DFT results

hexagonal BN, B–N defect pair (B_N–N_B), at the measured lattice, charge -1, spin 1/2, about C1 symmetry / DD-PBE0 on HSE06 geometries (remark: this charge is never the stable one) / N↑ − N↓ summed over all B atoms 0.89 electrons / N↑ − N↓ summed over all N atoms 0.11 electrons